Relaxed structures from a DFT study of interstitial O near the interface of amorphous Al2O3 on amorphous InGaZnO4

They can include metastable forms and reference structures, such as a clean host or a free molecule. Learned potentials proposed many of the starting structures, and made any amorphous part.

A periodic cell (Al52Ga20In20O159Zn20, charge -1, net moment 1 μB), relaxed in HSE06:
271
Lattice="11 0 0 0 11 0 0 0 25.6374" pbc="T T T"
O 7.559 9.429 0.233
O 0.216 9.862 0.274
Ga 8.27 3.733 0.38
In 2.567 3.923 0.524
Zn 6.842 0.169 0.633
Zn 3.502 0.49 0.671
O 5.696 7.202 0.698
Ga 5.682 5.316 1.095
O 8.997 5.294 1.133
In 10.945 6.082 1.09
In 3.561 7.501 1.108
O 1.354 7.664 1.129
In 9.373 9.021 1.081
O 5.841 3.16 1.196
O 3.829 5.379 1.32
O 3.044 2.159 1.641
Zn 10.963 2.841 1.647
O 3.311 9.755 1.602
O 9.046 2.645 1.669
O 0.365 0.91 1.759
Zn 1.437 9.596 1.838
O 0.924 4.444 2.168
O 5.735 0.238 2.281
O 9.677 7.492 2.546
Ga 5.813 2.035 2.579
O 8.821 10.474 2.596
O 6.408 5.552 2.879
Zn 8.475 5.771 2.967
Ga 10.384 0.248 3.149
O 4.34 7.694 3.106
Ga 2.878 1.989 3.443
O 0.442 9.686 3.524
In 4.322 9.869 3.454
Zn 8.843 2.796 3.582
O 1.145 6.698 3.723
O 7.153 1.955 3.848
O 4.63 2.638 3.894
Ga 1.395 4.854 3.947
Zn 5.049 4.642 3.999
Ga 10.795 7.924 3.953
O 2.951 0.325 4.152
O 1.665 2.985 4.347
O 9.308 4.501 4.288
Zn 2.951 7.099 4.333
In 6.077 7.331 4.306
In 7.481 10.867 4.283
O 6.076 9.393 4.432
O 10.113 1.414 4.548
O 3.257 5.151 4.56
Zn 1.655 10.138 5.034
O 7.944 6.922 5.065
O 3.046 8.826 5.165
Ga 5.764 2.367 5.519
O 6.227 4.171 5.538
Zn 0.135 2.914 5.651
O 10.702 8.082 5.743
O 8.823 10.086 5.692
O 0.881 4.879 5.867
In 8.278 5.018 5.977
O 6.689 0.897 6.06
O 5.105 6.829 6.132
In 2.814 4.007 6.341
O 4.172 2.301 6.563
In 9.848 0.514 6.724
Zn 0.357 6.519 6.715
In 8.765 8.228 6.692
O 0.916 10.729 6.744
In 3.984 8.325 6.961
Zn 2.79 0.911 7.085
O 9.766 2.597 7.085
O 1.52 2.52 7.165
O 4.252 10.407 7.339
Zn 5.663 5.397 7.404
O 9.466 6.266 7.369
O 1.849 7.661 7.596
O 7.464 4.466 7.816
In 6.469 10.861 7.813
O 7.09 8.835 7.873
Ga 0.898 9.253 7.878
O 4.006 4.493 7.968
O 8.508 0.442 8.404
In 8.121 2.599 8.543
Ga 4.425 2.734 8.521
O 10.196 8.922 8.483
O 6.107 1.947 8.662
In 0.314 3.074 8.794
Zn 8.6 5.563 9.017
O 3.353 1.201 9.083
O 4.272 8.363 9.072
Ga 3.935 10.252 9.223
O 5.942 6.121 9.292
O 2.019 9.772 9.33
O 10.985 1.129 9.485
O 9.525 3.874 9.621
Zn 2.312 7.617 9.571
In 6.352 8.148 9.691
O 5.685 10.51 9.918
Zn 1.689 0.544 10.049
O 1.744 3.947 9.993
Ga 10.032 7.982 10.09
O 8.379 7.106 10.218
In 9.405 0.237 10.422
O 4.564 3.446 10.362
Ga 4.751 5.306 10.404
O 0.53 6.989 10.378
Zn 6.063 1.48 10.612
O 8.02 1.776 10.678
O 3.256 6.447 10.775
Ga 2.908 3.049 11.189
O 9.803 9.419 11.29
O 2.213 1.426 11.644
In 1.298 5.41 11.58
In 9.254 3.114 11.686
O 5.952 8.503 11.905
O 3.452 9.394 11.86
O 5.472 5.961 12.045
Zn 7.56 6.386 11.99
Ga 4.275 7.563 11.987
O 0.08 3.733 12.217
O 5.224 1.369 12.323
Zn 5.066 10.432 12.315
O 8.087 4.626 12.401
O 10.142 1.106 12.533
O 2.91 4.272 12.528
Ga 0.974 1.266 12.967
Ga 9.852 8.94 13.105
O 8.316 7.843 13.179
Ga 2.342 9.132 13.329
O 0.606 8.309 13.376
Zn 4.355 5.024 13.493
O 3.331 7.35 13.521
O 0.689 5.68 13.594
Ga 6.705 8.514 13.749
Ga 5.93 2.168 13.789
O 7.793 2.274 13.793
O 1.547 10.776 13.872
Al 0.208 4.047 14.012
O 6.321 10.295 13.971
Al 7.85 4.138 14.087
O 5.916 3.977 14.184
O 0.993 2.469 14.295
O 9.528 10.039 14.533
Al 0.685 7.032 14.639
In 9.364 1.163 14.661
O 9.564 3.912 14.682
O 7.549 5.619 15.053
O 5.716 7.723 15.124
O 3.109 9.254 15.093
O 5.297 1.464 15.429
O 4.191 5.715 15.437
Al 3.725 7.542 15.361
O 10.179 7.369 15.467
Al 1.949 10.463 15.621
Al 6.241 10.968 15.598
O 2.016 6.793 15.733
Al 5.912 5.403 15.844
O 3.053 3.4 15.858
O 0.723 4.284 15.946
Al 9.809 9.055 16.021
O 7.863 0.391 16.146
Al 1.398 2.509 16.074
Al 2.468 5.068 16.11
Al 8.658 6.56 16.1
O 2.267 0.995 16.338
O 0.476 9.694 16.328
O 10.498 1.931 16.377
O 8.17 8.324 16.357
Al 4.455 2.634 16.54
Al 9.929 3.801 16.534
O 5.563 9.743 16.646
O 8.265 3.098 16.826
Al 6.454 8.15 16.848
O 5.608 3.964 16.904
O 9.364 5.409 17.184
O 6.642 6.38 17.233
O 3.957 7.758 17.329
Al 8.193 1.447 17.476
O 2.738 10.146 17.791
Al 6.999 3.663 17.9
O 2.373 5.247 17.878
O 1.491 2.582 18.045
Al 4.3 9.418 17.972
Al 0.966 9.57 18.042
O 4.119 1.922 18.122
Al 2.523 1 18.253
Al 2.705 6.92 18.326
O 6.797 1.982 18.389
O 10.352 3.582 18.433
O 1.255 7.899 18.491
O 10.122 9.143 18.486
O 5.527 10.76 18.506
Al 10.867 1.835 18.639
O 0.768 0.197 18.738
O 9.301 0.884 18.678
O 6.512 8.348 18.675
Al 1.13 4.28 18.776
Al 7.101 6.63 19.026
Al 9.384 5.072 19.085
O 7.45 4.725 19.192
Al 5.38 1.562 19.327
O 8.855 6.854 19.265
Al 10.58 7.511 19.252
O 0.15 5.747 19.375
Al 9.42 10.364 19.587
O 4.357 9.149 19.839
O 3.391 6.62 19.937
Al 6.219 9.699 19.868
O 2.827 0.771 20.108
O 0.327 1.903 20.397
O 1.901 4.059 20.413
O 5.909 6.301 20.361
O 7.888 10.108 20.366
Al 1.008 0.203 20.631
O 5.895 2.876 20.597
O 5.574 0.408 20.706
O 9.553 4.665 20.844
Al 4.728 7.619 20.799
O 1.905 9.588 20.874
Al 3.536 10.369 20.926
Al 6.057 4.628 20.97
O 10.873 7.679 20.997
O 10.361 10.474 21.03
Al 2.825 5.409 21.076
Al 10.804 5.896 21.419
Al 1.181 2.867 21.533
O 6.16 8.704 21.477
O 4.279 4.63 21.786
Al 1.504 8.094 21.792
Al 6.553 1.674 21.853
O 1.546 6.205 21.99
O 3.495 8.005 22.087
Al 7.575 9.602 22.058
O 8.23 2.305 22.318
Al 8.95 4.137 22.398
O 7.183 4.802 22.39
O 0.983 0.464 22.471
O 2.595 2.475 22.637
O 0.062 3.639 22.623
O 3.821 10.865 22.693
Al 10.577 10.258 22.799
O 6.879 0.051 22.906
O 9.759 5.937 22.947
O 9.021 9.083 22.942
Al 4.081 3.35 22.986
O 5.543 2.36 23.172
Al 2.432 0.806 23.294
O 0.695 8.849 23.299
O 5.084 6.429 23.737
Al 9.3 7.449 23.689
Al 4.114 7.837 23.689
Al 5.291 10.769 23.692
Al 6.63 5.725 23.784
Al 8.71 1.74 23.93
O 9.986 0.512 24.183
O 7.619 7.147 24.213
O 9.247 3.53 24.338
Al 0.059 3.821 24.331
O 5.322 9.087 24.253
O 4.056 3.455 24.751
O 2.79 8.004 24.801
O 2.097 0.44 24.947
Al 0.999 8.373 25.021
Al 5.675 2.564 25.055
O 5.124 0.741 25.186
O 7.453 1.864 25.197
O 6.71 4.62 25.201
O 0.993 5.043 25.166
O 10.248 7.612 25.202
Al 6.54 8.178 25.179
O 0.549 2.501 25.382
Al 0.401 0.683 25.512

A periodic cell (Al52Ga20In20O159Zn20, charge -2), relaxed in HSE06:
271
Lattice="11 0 0 0 11 0 0 0 25.6374" pbc="T T T"
O 7.549 9.424 0.237
O 0.203 9.859 0.272
Ga 8.269 3.709 0.365
In 2.559 3.927 0.522
Zn 6.813 0.159 0.613
Zn 3.487 0.49 0.651
O 5.706 7.219 0.728
Ga 5.679 5.327 1.095
O 8.995 5.276 1.125
In 10.938 6.077 1.072
In 3.561 7.508 1.1
O 1.348 7.66 1.124
In 9.361 9.012 1.075
O 5.819 3.163 1.206
O 3.824 5.387 1.317
O 3.03 2.155 1.637
Zn 10.958 2.834 1.644
O 3.303 9.759 1.6
O 9.043 2.638 1.679
O 0.357 0.9 1.758
Zn 1.428 9.596 1.831
O 0.919 4.441 2.166
O 5.733 0.231 2.284
O 9.67 7.481 2.541
Ga 5.814 2.027 2.579
O 8.822 10.455 2.612
O 6.404 5.549 2.885
Zn 8.473 5.751 2.954
O 4.332 7.693 3.107
Ga 10.382 0.24 3.151
Ga 2.875 1.98 3.438
In 4.32 9.866 3.449
O 0.441 9.676 3.524
Zn 8.842 2.786 3.589
O 1.143 6.69 3.726
O 7.149 1.946 3.854
O 4.626 2.627 3.895
Ga 1.39 4.846 3.945
Ga 10.789 7.914 3.948
Zn 5.048 4.631 4
O 2.945 0.317 4.153
O 1.662 2.976 4.345
O 9.299 4.497 4.289
Zn 2.949 7.091 4.331
In 6.074 7.325 4.304
In 7.483 10.857 4.291
O 6.072 9.387 4.434
O 10.112 1.404 4.552
O 3.253 5.14 4.557
Zn 1.65 10.127 5.037
O 7.935 6.918 5.079
O 3.041 8.816 5.167
Ga 5.761 2.355 5.521
O 6.224 4.159 5.54
Zn 0.135 2.896 5.655
O 10.693 8.069 5.738
O 8.82 10.081 5.709
O 0.878 4.867 5.865
In 8.273 5.012 5.981
O 6.682 0.883 6.063
O 5.096 6.816 6.127
In 2.811 3.993 6.338
O 4.169 2.288 6.564
Zn 0.355 6.51 6.714
In 8.763 8.217 6.701
O 0.913 10.713 6.748
In 9.849 0.501 6.75
In 3.982 8.316 6.961
Zn 2.791 0.897 7.088
O 9.762 2.587 7.09
O 1.517 2.507 7.166
O 4.245 10.396 7.338
Zn 5.659 5.391 7.408
O 9.469 6.252 7.372
O 1.844 7.65 7.597
O 7.464 4.457 7.82
In 6.473 10.847 7.818
O 7.085 8.817 7.875
Ga 0.896 9.241 7.89
O 4.003 4.481 7.961
O 8.504 0.433 8.418
Ga 4.423 2.725 8.527
O 10.194 8.91 8.492
In 8.118 2.59 8.558
O 6.104 1.939 8.668
In 0.311 3.064 8.801
Zn 8.606 5.553 9.025
O 3.353 1.187 9.082
O 4.27 8.35 9.066
Ga 3.936 10.238 9.227
O 5.937 6.11 9.29
O 2.018 9.761 9.336
O 10.983 1.107 9.466
O 9.523 3.861 9.63
Zn 2.315 7.606 9.574
In 6.35 8.137 9.701
O 5.694 10.492 9.9
O 1.737 3.95 9.989
Zn 1.689 0.536 10.05
Ga 10.03 7.982 10.112
O 8.381 7.096 10.221
O 4.552 3.438 10.361
Ga 4.752 5.296 10.414
O 0.531 6.987 10.38
In 9.414 0.239 10.454
Zn 6.063 1.45 10.618
O 8.017 1.771 10.683
O 3.258 6.438 10.774
Ga 2.894 3.053 11.191
O 9.802 9.415 11.312
O 2.201 1.429 11.637
In 1.291 5.415 11.593
In 9.252 3.099 11.713
O 5.962 8.479 11.897
O 3.463 9.382 11.854
O 5.474 5.944 12.046
Zn 7.564 6.38 12.005
Ga 4.283 7.545 11.998
O 0.083 3.73 12.217
O 5.224 1.341 12.323
O 8.101 4.624 12.41
Zn 5.071 10.406 12.358
O 10.142 1.098 12.525
O 2.903 4.277 12.525
Ga 0.971 1.261 12.973
Ga 9.851 8.95 13.144
O 8.332 7.836 13.185
Ga 2.34 9.117 13.319
O 0.602 8.306 13.377
Zn 4.351 5.007 13.51
O 3.319 7.332 13.515
O 0.66 5.687 13.596
Ga 5.933 2.144 13.792
O 7.8 2.253 13.783
Ga 6.715 8.482 13.77
O 1.561 10.773 13.858
Al 0.209 4.044 14.02
O 6.346 10.27 13.958
O 5.921 3.957 14.134
Al 7.844 4.119 14.094
O 1.011 2.474 14.288
O 9.546 10.045 14.581
In 9.35 1.162 14.712
O 9.566 3.869 14.682
Al 0.679 7.037 14.651
O 7.577 5.59 15.064
O 5.749 7.552 15.064
O 3.12 9.246 15.06
O 5.3 1.452 15.429
O 4.164 5.701 15.442
Al 3.725 7.54 15.374
O 10.189 7.378 15.498
Al 1.983 10.466 15.611
Al 6.216 10.926 15.616
O 2.012 6.801 15.735
Al 5.915 5.493 15.827
O 3.061 3.406 15.857
O 0.727 4.29 15.937
Al 1.415 2.515 16.07
Al 2.471 5.074 16.117
Al 8.66 6.563 16.108
Al 9.827 9.06 16.096
O 7.835 0.39 16.165
O 2.281 1.002 16.322
O 8.166 8.323 16.341
O 0.521 9.689 16.315
O 10.536 1.935 16.387
Al 4.479 2.659 16.539
Al 9.931 3.79 16.543
O 5.517 9.616 16.473
O 8.273 3.076 16.841
Al 6.451 8.159 16.84
O 5.637 3.999 16.857
O 9.368 5.403 17.181
O 6.66 6.403 17.241
O 3.969 7.776 17.32
Al 8.126 1.436 17.514
O 2.781 10.162 17.768
Al 6.997 3.694 17.896
O 2.373 5.269 17.882
Al 4.407 9.509 17.924
O 1.502 2.592 18.037
Al 1.027 9.583 18.018
O 4.119 1.973 18.119
Al 2.556 1.016 18.237
Al 2.735 6.948 18.323
O 6.79 2.039 18.441
O 10.363 3.59 18.433
O 10.114 9.149 18.406
O 1.271 7.917 18.497
O 5.519 10.832 18.533
Al 10.873 1.834 18.602
O 0.786 0.196 18.722
O 9.306 0.879 18.654
O 6.506 8.388 18.673
Al 1.137 4.289 18.775
Al 7.107 6.674 19.03
Al 9.38 5.084 19.076
O 7.459 4.764 19.181
Al 10.593 7.524 19.226
Al 5.369 1.464 19.314
O 8.868 6.88 19.252
O 0.149 5.759 19.369
Al 9.417 10.358 19.554
O 4.357 9.172 19.847
Al 6.189 9.802 19.846
O 3.405 6.634 19.936
O 2.838 0.787 20.102
O 0.332 1.907 20.374
O 1.903 4.076 20.417
O 5.924 6.338 20.376
O 7.89 10.134 20.354
Al 1.015 0.211 20.609
O 5.872 2.932 20.61
O 5.606 0.482 20.845
O 9.552 4.68 20.838
Al 4.741 7.662 20.788
O 1.915 9.606 20.88
Al 3.55 10.389 20.921
Al 6.054 4.659 20.971
O 10.878 7.703 20.974
O 10.372 10.464 20.994
Al 2.827 5.432 21.077
Al 10.799 5.919 21.397
Al 1.178 2.87 21.518
O 6.15 8.759 21.495
Al 6.532 1.737 21.836
O 4.27 4.675 21.823
Al 1.511 8.106 21.778
O 1.535 6.222 21.981
Al 7.575 9.644 22.048
O 3.494 7.995 22.088
O 8.223 2.33 22.301
Al 8.951 4.139 22.39
O 7.186 4.825 22.396
O 0.969 0.474 22.459
O 2.592 2.476 22.632
O 0.053 3.626 22.616
O 3.811 10.861 22.708
Al 10.574 10.255 22.768
O 9.767 5.951 22.935
O 9.026 9.087 22.918
O 6.957 0.078 22.992
Al 4.076 3.358 22.981
O 5.545 2.382 23.195
Al 2.42 0.805 23.284
O 0.694 8.854 23.291
Al 9.301 7.46 23.673
Al 4.116 7.869 23.687
Al 5.312 10.795 23.669
Al 6.637 5.734 23.793
O 5.106 6.476 23.797
Al 8.654 1.696 23.9
O 9.97 0.507 24.17
O 7.632 7.15 24.226
O 9.235 3.52 24.329
Al 0.043 3.804 24.322
O 5.316 9.117 24.264
O 4.04 3.464 24.752
O 2.786 8.019 24.802
O 2.077 0.438 24.938
Al 0.993 8.378 25.011
Al 5.661 2.58 25.063
O 5.116 0.752 25.185
O 7.445 1.882 25.215
O 6.7 4.623 25.21
O 0.981 5.029 25.159
O 10.246 7.613 25.195
Al 6.526 8.175 25.168
O 0.535 2.493 25.384
Al 0.379 0.679 25.497

A periodic cell (Al52Ga20In20O159Zn20, charge -2), relaxed in HSE06:
271
Lattice="11 0 0 0 11 0 0 0 25.6374" pbc="T T T"
O 7.574 9.433 0.241
O 0.244 9.872 0.269
Ga 8.278 3.745 0.376
In 2.576 3.938 0.52
Zn 6.84 0.176 0.614
Zn 3.509 0.502 0.665
O 5.719 7.21 0.712
Ga 5.694 5.322 1.093
O 9.001 5.312 1.129
In 10.956 6.098 1.098
In 3.584 7.513 1.087
O 1.383 7.667 1.109
In 9.393 9.042 1.095
O 5.848 3.183 1.205
O 3.84 5.394 1.315
O 3.049 2.173 1.634
Zn 10.972 2.845 1.648
O 3.331 9.755 1.585
O 9.056 2.665 1.67
O 0.375 0.916 1.755
Zn 1.459 9.59 1.832
O 5.719 0.252 2.248
O 0.928 4.451 2.168
O 9.696 7.496 2.549
Ga 5.839 2.036 2.577
O 8.855 10.468 2.625
O 6.419 5.553 2.884
Zn 8.485 5.765 2.971
O 4.367 7.703 3.096
Ga 10.419 0.253 3.16
Ga 2.898 1.986 3.433
In 4.368 9.875 3.429
O 0.469 9.681 3.522
Zn 8.857 2.791 3.587
O 1.163 6.699 3.708
O 7.174 1.934 3.845
O 4.648 2.634 3.889
Ga 1.406 4.852 3.943
Zn 5.068 4.639 4.011
Ga 10.813 7.921 3.959
O 2.975 0.312 4.123
O 1.685 2.979 4.339
O 9.305 4.502 4.294
Zn 2.975 7.093 4.307
In 6.096 7.333 4.311
In 7.549 10.87 4.337
O 6.132 9.395 4.397
O 10.129 1.426 4.537
O 3.268 5.146 4.553
Zn 1.694 10.124 5.023
O 7.955 6.914 5.085
O 3.073 8.807 5.158
Ga 5.751 2.348 5.524
O 6.239 4.145 5.544
Zn 0.123 2.89 5.631
O 10.705 8.059 5.746
O 0.877 4.865 5.847
O 8.877 10.112 5.765
In 8.283 5.001 5.995
O 6.655 0.866 6.051
O 5.114 6.808 6.126
In 2.807 3.982 6.324
O 4.154 2.277 6.552
Zn 0.356 6.494 6.721
In 8.777 8.219 6.713
O 0.963 10.689 6.736
In 9.919 0.501 6.867
In 3.975 8.289 6.964
Zn 2.778 0.887 7.083
O 1.5 2.506 7.141
O 9.732 2.603 7.075
O 4.241 10.372 7.332
Zn 5.658 5.388 7.421
O 9.477 6.244 7.389
O 1.844 7.626 7.602
O 7.454 4.465 7.834
In 6.457 10.822 7.799
O 3.997 4.471 7.949
O 7.08 8.792 7.867
Ga 0.906 9.222 7.887
O 8.463 0.42 8.418
Ga 4.409 2.716 8.525
O 10.2 8.908 8.501
In 8.087 2.587 8.562
O 6.077 1.917 8.653
In 0.285 3.064 8.77
Zn 8.612 5.539 9.046
O 3.34 1.174 9.065
O 4.249 8.326 9.069
O 10.974 1.023 9.229
Ga 3.916 10.22 9.214
O 5.921 6.108 9.308
O 2.009 9.751 9.339
O 9.515 3.837 9.635
Zn 2.305 7.595 9.588
In 6.331 8.137 9.705
O 5.685 10.442 9.876
Zn 1.648 0.549 10.01
O 1.694 3.942 9.982
Ga 10.017 7.978 10.127
O 8.366 7.091 10.235
In 9.438 0.237 10.399
O 4.525 3.433 10.36
Ga 4.74 5.287 10.425
O 0.522 6.992 10.41
Zn 6.066 1.375 10.595
O 7.989 1.76 10.649
O 3.236 6.413 10.785
Ga 2.861 3.047 11.169
O 9.766 9.405 11.314
O 2.179 1.419 11.602
In 1.255 5.403 11.615
In 9.236 3.037 11.729
O 5.912 8.479 11.948
O 3.393 9.345 11.852
Zn 7.573 6.378 12.027
Ga 4.24 7.518 12.013
O 5.452 5.943 12.067
O 10.208 1.082 12.24
O 0.053 3.738 12.235
O 5.241 1.252 12.303
O 8.134 4.624 12.402
Zn 4.987 10.355 12.382
O 2.869 4.255 12.521
Ga 0.92 1.27 12.933
O 8.298 7.867 13.222
Ga 9.796 9.028 13.155
Ga 2.262 9.084 13.319
Zn 4.381 4.87 13.472
O 3.236 7.349 13.513
O 0.502 8.302 13.484
O 0.627 5.681 13.635
O 7.867 2.189 13.748
Ga 5.987 2.038 13.755
Ga 6.672 8.473 13.806
O 1.509 10.765 13.816
O 5.947 3.843 13.977
Al 0.177 4.03 14.028
Al 7.81 4.109 14.066
O 6.192 10.219 14.063
O 1.013 2.47 14.273
O 9.51 10.085 14.627
O 9.538 3.886 14.713
Al 0.586 7 14.726
O 7.481 5.635 14.985
In 9.156 1.192 15.07
O 3.054 9.238 15.091
O 5.676 7.616 15.165
Al 3.627 7.513 15.335
O 5.322 1.471 15.435
O 4.124 5.691 15.352
Al 1.896 10.478 15.557
O 10.139 7.273 15.694
Al 6.093 10.901 15.694
Al 5.855 5.665 15.815
O 1.962 6.762 15.766
O 3.112 3.374 15.905
O 0.719 4.261 15.975
Al 1.45 2.487 16.058
Al 2.475 5.034 16.102
Al 9.78 9.041 16.133
Al 8.525 6.532 16.152
O 7.716 0.234 16.26
O 2.285 0.965 16.316
O 8.105 8.341 16.297
O 0.48 9.673 16.304
O 10.659 1.883 16.429
Al 9.902 3.639 16.542
Al 4.608 2.717 16.573
O 8.316 2.729 16.681
O 5.76 4.109 16.716
O 5.401 9.695 16.731
Al 6.451 8.245 16.915
O 8.91 5.109 17.169
O 6.678 6.467 17.249
O 3.893 7.661 17.305
Al 7.298 3.922 17.628
Al 7.743 1.198 17.767
O 2.707 10.175 17.82
O 2.454 5.191 17.874
Al 4.155 9.299 17.898
O 1.513 2.582 18.049
Al 0.963 9.602 18.012
O 4.224 1.828 18.09
Al 2.56 1.041 18.23
Al 2.648 6.87 18.317
O 6.73 2.481 18.385
O 10.298 3.545 18.419
O 10.09 9.135 18.389
O 1.285 7.954 18.493
O 6.461 0.16 18.587
Al 10.811 1.801 18.577
O 0.721 0.193 18.734
O 9.228 0.867 18.68
Al 1.119 4.27 18.7
O 6.592 8.405 18.715
O 0.112 5.759 18.969
Al 9.401 5.08 19.102
Al 7.136 6.697 19.059
O 8.898 6.875 19.178
Al 10.622 7.487 19.177
Al 5.553 1.618 19.322
O 7.451 4.799 19.254
Al 9.451 10.361 19.579
O 4.47 9.334 19.688
Al 6.335 9.871 19.796
O 3.385 6.704 19.923
O 2.779 0.878 20.088
O 0.292 1.919 20.377
O 1.817 4.171 20.398
O 5.923 6.372 20.364
O 7.982 10.108 20.479
Al 1.048 0.227 20.608
O 5.97 2.881 20.684
Al 4.776 7.736 20.732
O 5.441 0.467 20.783
Al 6.214 4.649 20.839
O 9.687 4.779 20.859
O 10.993 7.608 20.92
O 2.042 9.664 20.877
Al 3.679 10.572 20.884
O 10.454 10.393 20.994
Al 2.87 5.449 21.063
Al 1.165 2.904 21.485
O 6.135 8.797 21.46
Al 10.89 5.937 21.604
O 4.298 4.644 21.743
Al 1.612 8.153 21.75
Al 6.543 1.695 21.909
O 1.633 6.24 22.059
O 3.56 8.035 22.05
Al 7.562 9.614 22.103
O 8.262 2.323 22.331
O 7.266 4.85 22.344
Al 9.004 4.133 22.381
O 0.969 0.502 22.467
O 2.585 2.523 22.611
O 0.061 3.68 22.621
O 3.813 10.919 22.727
Al 10.605 10.264 22.776
O 6.884 0.082 22.944
Al 4.094 3.389 22.959
O 9.806 5.978 23.03
O 9.036 9.1 22.966
O 5.557 2.406 23.214
Al 2.42 0.854 23.285
O 0.721 8.851 23.268
Al 9.301 7.487 23.736
Al 4.146 7.845 23.659
Al 5.28 10.789 23.703
Al 6.651 5.724 23.75
O 5.106 6.434 23.756
Al 8.723 1.75 23.944
O 9.997 0.521 24.192
O 7.623 7.156 24.214
O 9.266 3.542 24.346
Al 0.069 3.833 24.341
O 5.341 9.1 24.254
O 4.046 3.48 24.741
O 2.816 8.017 24.773
O 2.104 0.468 24.941
Al 1.026 8.386 25
Al 5.674 2.597 25.061
O 5.133 0.763 25.196
O 7.465 1.883 25.211
O 6.717 4.623 25.182
O 0.998 5.059 25.171
O 10.262 7.644 25.227
Al 6.549 8.183 25.185
O 0.561 2.513 25.383
Al 0.412 0.692 25.508
